formula  space group  case  theory  result
CuGaTi2O6  R3, No. 146  -0.8% axial strain in the [1-100] direction  SevenNet-0 (machine-learned potential)  total energy per atom referenced to zero strain 0.384 meV/atom; longitudinal stress in uniaxial tension (+) or compression (−) -1.447 GPa
In2Ga3AlN6  P3m1  -  HSE06@PBE  theoretical band-gap energy 1.6 eV